Calculations on an O vacancy in the interfacial region of orthorhombic HfO2(100) on amorphous SiO2 (3.0 Å from interface 1 in a-SiO2, coordinated by 2 Si) with TASK (remark: one site in one model; the same calculation in HSE06 missed its lab check) yield an ε(+2/0) above the valence band of orthorhombic-phase HfO2 of 1.81 eV.